First-principles data

formula, symmetry, case, method, remark, result
α-Ga2O3, "R-3c, rhombohedral", As_i, DFT-r2SCAN, the guest may have taken a host atom's site, nearest-neighbor As-O distance (charge state +5) 1.78 Å
HfZrO4, P21, "As on Hf's site, an ordered alloy", DD-RSH-CAM, -, "nearest-neighbor As-O distance (charge state +1) 1.77 Å; Δr(As) from the lattice site, q = +1 0.28 Å; nearest-neighbor As-O distance (charge state -1) 1.80 Å; Δr(As) from the lattice site, q = -1 0.43 Å"